{"compound": "La5Sb3", "space_group": "P63/mcm", "system": "on the lattice of La5Pb3", "method": "GGA-PBE", "average nearest-neighbor distance [Å]": 3.326, "average of the 11 shortest interatomic distances from the Sb site [Å]": 3.613}
{"compound": "TaTiSi4", "space_group": "Amm2", "system": "on the lattice of ZrTiSi4", "method": "GGA-PBE", "average nearest-neighbor distance [Å]": 2.558, "average of the 10 shortest interatomic distances from the Ta site [Å]": 2.772}
{"compound": "Cd2SnMgO4 (cadmium tin magnesium oxide)", "space_group": "#25", "system": "+1.6% biaxial strain in (001), no Poisson relaxation", "method": "GGA-PBE", "average nearest-neighbor distance [Å]": 2.112, "minimum distance from Sn to its nearest neighbors [Å]": 2.205, "maximum distance from Sn to its first-shell neighbors [Å]": 2.284}
{"compound": "HgGaTe2 (mercury gallium telluride)", "space_group": "#187", "system": "lattice parameters set to InGaTe2 values", "method": "PBE+D3(BJ)", "average nearest-neighbor distance [Å]": 2.699, "average of the 4 shortest interatomic distances from the Hg site [Å]": 2.819}
{"compound": "Co3Ni4Ag intermetallic", "space_group": "#10", "system": "lattice parameters set to Co3Ni4Cu values", "method": "GGA-PBE", "average nearest-neighbor distance [Å]": 2.423, "average of the 12 shortest interatomic distances from the Ag site [Å]": 2.518}
{"compound": "B2NSb", "space_group": "#187", "system": "lattice parameters set to B2NAs values", "method": "rev-vdW-DF2", "average nearest-neighbor distance [Å]": 1.764, "average of the 3 shortest interatomic distances from the Sb site [Å]": 1.764}
{"compound": "V2TiC3", "space_group": "P-3m1", "system": "on the lattice of Ta2TiC3", "method": "GGA-PBE", "average nearest-neighbor distance [Å]": 2.207, "average of the 6 shortest interatomic distances from the V site [Å]": 2.203}
{"compound": "cuprite (Cu2O)", "system": "+1.5% biaxial strain in (001), no Poisson relaxation", "method": "GGA-PBEsol", "average nearest-neighbor distance [Å]": 1.851, "minimum distance from Cu to its nearest neighbors [Å]": 1.851, "maximum distance from Cu to its first-shell neighbors [Å]": 1.851}